Ti2TaS5Se [P3m1] (at 6 GPa) was studied in rVV10, where its volume per atom equals 18.1 A^3/atom.
Ba2Ag5BiSe3S3 [Cm] was studied in PBEsol (remark: doubtful), where its relative permittivity εr (electronic contribution, averaged over directions) equals 10.04 and its n_avg (long-wavelength limit, mean over directions) equals 3.168.
Within SCAN, PdCu4Sn [F-43m] is found to have a volume per atom of 13.4 A^3/atom.
C3BrN [No. 11] (under 2 GPa pressure) was studied in DD-r2SCANH, where its calculated direct gap Eg,dir equals 5.720 eV.